PBEsol ΔSCF on r2SCAN+rVV10 geometries run on clean Co(0001), surface Co atom (bonded to 9 Co, and to Al of the adsorbate; level with the adsorbate-free surface's top heavy atom; one of 3 alike) beside the adsorbed product of the step AlMe* → Al* + Me* (earlier: AlMe3 monomer dissociates at its bond to Me, then the fragment gives Me to the face), adsorption density 1.19 nm⁻² (remark: its lab check passed, but had no case like this; the product may have lower forms; about the mean of a spin-split line) finished: Co 2p3/2 core-level shift with respect to the substrate line = -0.10 eV
RPBE ΔSCF on r2SCAN+rVV10 geometries run on 0.25 ML O(hcp)/Ru(0001)-(2×2), Co atom (in C12H9Co2O6; bonded to 5 C, and to 2 Ru of the surface) of reacted dicobalt hexacarbonyl tert-butylacetylene (split into C12H9Co2O6 (on O and Ru) and H (on Ru)), adsorption density 0.57 nm⁻² (remark: not checked against measurements; other products may be lower; less sure for a transition metal in a compound) finished: core-level Co 2p3/2 binding-energy shift (relative to Co bonded to 5 C and Co in gaseous CCTBA, after adding the adsorbate-free surface's work function) = -2.38 eV
PBEsol ΔSCF on r2SCAN+rVV10 geometries run on CoSi2(111) (bare, Si-Co-Si termination), surface Co atom (bonded to 7 Si, and to Mo of the adsorbate; 0.7 Å below the adsorbate-free surface's top heavy atom) beside intact adsorbed MoCl5, adsorption density 0.91 nm⁻² (remark: its lab check passed, but had no case like this; at best metastable, as a reacted form is lower) finished: Co 2p3/2 core-level shift with respect to the substrate line = 0.02 eV